{"compound": "Na2GeTeO6(0001)", "space_group": "P-31c, trigonal", "method": "DFT-r2SCAN", "valence band maximum below the vacuum level [eV]": 5.19}
{"compound": "LiTaO3(0 1 0)", "space_group": "Pnma, orthorhombic", "method": "DFT-r2SCAN", "valence band maximum below the vacuum level [eV]": 5.47}